{"compound": "near-interface oxygen vacancy in a-SiO2/a-InGaZnO4, structural model 2", "system": "within non-crystalline SiO2, 0.4 Å from interface no. 1", "method": "HSE06", "remark": "one site in one model; includes a wider rearrangement of the stack; this method missed its lab check", "E(+2/0) − EV, with EV of amorphous InGaZnO4 [eV]": 1.55}
{"compound": "Ir(C2H4)/IrAl(110) with mixed Al/Ir termination", "method": "rev-vdW-DF2", "shortest Ir–Al bond length between adsorbate and surface [Å]": 2.48, "shortest adsorbate-surface Ir-Ir bond length [Å]": 2.50, "maximum Ir-C bond length within the adsorbate [Å]": 2.12, "r(C–H) within the adsorbate [Å]": 1.09, "internal C-C bond length of the adsorbate [Å]": 1.43}
{"compound": "α-cristobalite SiO2 cut along the (101) plane and hydroxylated to 4.9 Q³ Si–OH groups per nm²", "system": "etch step (*O)2SnF2 + HCl(g) → (*O)SnClF2 + *OH (HCl breaking the Sn-O back bond; once the site has reacted with 1 HF; Sn in place of the reacting Si atom; the site also has a dative bond to *OH), 1.63 nm² surface cell", "method": "RPBE//r2SCAN+rVV10", "remark": "not checked against measurements; a lower adsorbed state, with the proton already passed, may exist", "ΔE_ads prior to reaction (< 0 when bound) [eV]": -0.08}
{"compound": "freestanding ZrO2 membrane with (111) faces and 5 cation layers, derived from the polar oIII polymorph (Pca2_1)", "system": "polar axis: c, biaxial strain: -3%, adsorbates per 43 Å² cell: 1 OH⁻ (positive face) + 1 H⁺ (negative face)", "method": "r2SCAN on r2SCAN+rVV10 geometries", "remark": "not checked against measurements; sensitive to the arrangement of H", "E_vac(P+ face) − E_vac(P− face) [eV]": -0.07}
{"compound": "fluorite-type CoSi2", "system": "(Al_Co–V_Co) defect complex, lowest-energy state along the hop path", "method": "r²SCAN", "remark": "a rival form or path lies close; not checked against measurements", "lowest eigenvalue of the elastic dipole tensor (positive for lattice expansion) [eV]": 4.0, "P2, elastic dipole tensor eigenvalue with P1 ≤ P2 ≤ P3 (positive for expansion) [eV]": 8.2, "largest eigenvalue of the defect force-dipole tensor (positive when the defect expands the lattice) [eV]": 8.7}
{"compound": "dissociative electron attachment to gas-phase IrCl2(NH2) forming NH2⁻ and IrCl2", "method": "r2SCAN-D4//ωB97X-D3(BJ)", "remark": "not checked against measurements", "thermodynamic energy threshold E_thr at 0 K [eV]": 2.15}
{"compound": "LiYGa4", "space_group": "P-6m2", "system": "crystal structure from r2SCAN", "method": "PBEsol", "vF (Fermi-surface average) [×10⁵ m/s]": 6.33}
{"compound": "PtSi", "space_group": "Pnma", "system": "free-standing 0.76 nm diameter [001] nanowire, 18 atoms per repeat, as Pt9Si9", "method": "PBEsol + non-self-consistent spin-orbit coupling on rescaled r2SCAN geometries", "remark": "partly reconstructed from the ideal cut", "density of states at the Fermi level [states/(eV atom)]": 0.249}
{"compound": "180° domain wall on the (11-20) plane in wurtzite Al0.833Sc0.167N", "system": "armchair IDB, one random alloy configuration, 240 sites", "method": "HSE06 on r2SCAN+rVV10 geometries", "remark": "not checked against measurements", "domain-wall energy [mJ/m²]": 248, "mean domain-wall motion barrier (rigid planar wall, one step) [mJ/m²]": 246}
{"compound": "amorphous In-Ga-Zn oxide (In:Ga:Zn = 2:1:2)", "system": "O atom (of a hydroxyl; neighbours Ga at 1.91 Å (which has 4 O), Zn at 2.08 Å (5 O), In at 2.57 Å (6 O); H at 0.997 Å; 1.0 Å from the defect) at interstitial H (charge +1; as a hydroxyl; nearest metals Ga at 2.3 Å, Ga at 2.5 Å, Zn at 2.7 Å, Ga at 3.3 Å and In at 3.3 Å)", "method": "r2SCAN ΔSCF", "remark": "a learned potential made the glass; includes a lasting rearrangement of the glass; without the cell's charged background, about 0.2 eV higher per unit of positive charge", "O 1s core-level binding energy shift relative to the O average in the defect-free film [eV]": 1.59}
{"compound": "F at the (3 -4 0)/(2 -11 10) Σ75 asymmetric GB (52.2°) of fcc Cu", "system": "lowest configuration found in the search, areal density 4.17 solute atoms/nm²", "method": "r²SCAN", "remark": "not checked against measurements; the solute changed the boundary's structure", "average E_seg per solute atom with respect to the preferred site in bulk Cu, negative if bound [eV]": -1.50}
{"compound": "gas-phase dissociation ZnMe(NHMe)⁺ → ZnMe⁺ + NHMe", "method": "ωB97M-V//ωB97X-D3(BJ)", "remark": "not checked against measurements", "fragmentation energy at 0 K [eV]": 2.65}